DFT results

r2SCAN gives Ag3Te2Se [No. 71] an absorption of a small sphere in water (400 to 700 nm) of 44 μm²/μm³ and an absorption of a small sphere in water (700 to 1350 nm) of 1.4 μm²/μm³.

r2SCAN+rVV10 gives CdCaCsI5 [No. 15] a mean Bader charge (Cs) of 0.83 e, a mean Bader charge (Ca) of 1.53 e, a mean Bader charge (Cd) of 0.84 e and a mean Bader charge (I) of -0.64 e.

r2SCAN predicts that erbium trihydroxide (Er(OH)3) [No. 176] has an electrons per atom (filled shells, Er 5d) of 1.2, a band centre from the valence band top (filled shells, Er 5d) of -2.98 eV, an electrons per atom (filled shells, O 2p) of 5.0, a band centre from the valence band top (filled shells, O 2p) of -2.62 eV, an electrons per atom (filled shells, H 1s) of 0.3 and a band centre from the valence band top (filled shells, H 1s) of -5.42 eV.

r2SCAN gives Sc4Rh2InGa [R-3m] a states at the Fermi level of 0.53 per eV per atom.

r2SCAN+U gives U2Co3O8 [No. 58] a formation energy of -2.4 eV per atom.

r2SCAN gives Rh3ScNa4O8 [No. 166] a mean Bader basin volume (Na) of 7.5 Å³, a mean Bader basin volume (Sc) of 8.2 Å³, a mean Bader basin volume (Rh) of 12.3 Å³ and a mean Bader basin volume (O) of 12.4 Å³.

r2SCAN predicts that LaAuAl2 [Cmcm] has a nearest neighbours (Al–Al) of 2.68 Å, a nearest neighbours (Au–Al) of 2.71 Å and a nearest neighbours (La–Au) of 3.10 Å.

r2SCAN predicts that LuScIn [P63/mmc] has a nearest neighbours (Sc–In) of 2.95 Å and a nearest neighbours (Lu–Lu) of 3.25 Å.

r2SCAN gives Au4Sr8Ba [No. 12] a resistivity times mean free path along worst axis of 45.8 ×10⁻¹⁶ Ω m² and a spin polarisation of current of -4 %.

r2SCAN+rVV10 gives CeHICl [No. 186] a nearest neighbours (Ce–H) of 2.35 Å, a nearest neighbours (Ce–Cl) of 2.90 Å and a nearest neighbours (H–I) of 3.19 Å.

r2SCAN gives GdRa2SbO6 [No. 225] a magnetisation of 0.52 T.

r2SCAN+rVV10 predicts that Bi3S4 [No. 12] has a bulk modulus of 46 GPa.

r2SCAN+U predicts that NaMnS2O8 [No. 12] has a Curie Weiss temperature of -11 K.

r2SCAN+SOC gives CuAg3F8 [No. 21] an orbital moments (spins along [1 0.01 0], Cu) of 0.039 μB and an orbital moments (spins along c, Cu) of 0.038 μB.

r2SCAN+rVV10 gives C19H18N2 [P-1] an electron effective mass of 22.00 electron masses.

r2SCAN predicts that Hf3CeN4 [No. 166] has a states at Fermi level with spin-orbit coupling of 0.39 per eV per atom.

r2SCAN predicts that Ca3Pt4Sn4 [I-43m] has a colour CIELAB (L*) of 76, a colour CIELAB (a*) of 2, a colour CIELAB (b*) of 3 and a colour CIELAB (C*) of 4.

HSE06 predicts that TiInCuS4 [No. 74] has a calculated band gap of 0.6 eV.

r2SCAN gives Pt2PuSi2 [No. 129] a nearest neighbours (Pt–Si) of 2.40 Å and a nearest neighbours (Pu–Si) of 3.21 Å.

r2SCAN predicts that AlAuZr2 [No. 123] has a mean Bader basin volume (Zr) of 16.4 Å³, a mean Bader basin volume (Au) of 23.6 Å³ and a mean Bader basin volume (Al) of 20.8 Å³.

r2SCAN+rVV10 predicts that C12H14MgN4O10 [P-1] has a nearest neighbours (O–H) of 0.97 Å, a nearest neighbours (N–H) of 1.03 Å, a nearest neighbours (C–H) of 1.09 Å, a nearest neighbours (C–O) of 1.25 Å, a nearest neighbours (C–N) of 1.33 Å and a nearest neighbours (Mg–O) of 1.99 Å.

r2SCAN+U predicts that Pu2K4Br9 [No. 165] has a sizes of spin moments (with spin-orbit coupling, Pu) of 5.04 μB and a net spin moment (with spin-orbit coupling) of 10.74 μB per formula unit.

r2SCAN gives MoBaON2 [No. 20] an electron effective mass of 0.99 electron masses.

r2SCAN shifted to the HSE06 gap gives ZrTl3K3O8 [No. 166] a calculated onset above band gap of 0.66 eV, an onset of direct absorption at 10 per μm of 3.42 eV, a direct absorption at 589 nm of 0.00 per μm and an efficiency of an ideal solar cell 0.5 μm thick by direct absorption of 5.8 %.

r2SCAN+rVV10 predicts that C2H3BF4LiN [No. 14] has a shear modulus of 6.9 GPa, a Young's modulus of 17.4 GPa, a Poisson ratio of 0.27, a density of 1.73 g/cm³, a hydrostatic bulk modulus of 12.4 GPa and a universal anisotropy index of 0.88.

r2SCAN gives Sn6V6Sc [No. 191] a reflectance (450 nm) of 42 %, a reflectance (550 nm) of 45 %, a reflectance (633 nm) of 49 % and a reflectance (650 nm) of 50 %.

r2SCAN+U gives FeUO4 [Pca21] an electrons per atom (filled shells, Fe 3d) of 6.1, a band centre from the valence band top (filled shells, Fe 3d) of -3.53 eV, an electrons per atom (filled shells, U 6d) of 1.6, a band centre from the valence band top (filled shells, U 6d) of -5.03 eV, an electrons per atom (filled shells, U 5f) of 2.4 and a band centre from the valence band top (filled shells, U 5f) of -3.38 eV.

In the lab, CdTiO3 (orthorhombic, Pnma) shows a density of 6.5 g/cm³ (298 K). r2SCAN predicts that cadmium metatitanate (CdTiO3) [No. 26] has a density of 6.28 g/cm³.

r2SCAN predicts that Ga3CuLa [No. 119] has a field gradient Vzz (La) of 4.52 ×10²¹ V/m², a field gradient's asymmetry (La) of 0.00, a quadrupole coupling size (La) of 22.5 MHz, a highest NQR line (La) of 4.83 MHz, a field gradient Vzz (Cu) of -3.00 ×10²¹ V/m² and a field gradient's asymmetry (Cu) of 0.00.

r2SCAN predicts that LiBiC2O6 [No. 148] has a volume of 11 Å³ per atom.

r2SCAN gives Cu2GdLiP2 [No. 164] a band centre from the Fermi level (filled shells, P 3p) of -3.94 eV.

r2SCAN+rVV10 gives MgLiKCl4 [No. 11] an electron density of states mass of 0.44 m_e, an effective density of conduction states at 300 K of 7.4e+18 per cm³, a distance to the next conduction band of 1.19 eV, a hole mass of 1.9 m_e, a hole density of states mass of 3.7 m_e and an effective density of valence states at 300 K of 1.8e+20 per cm³.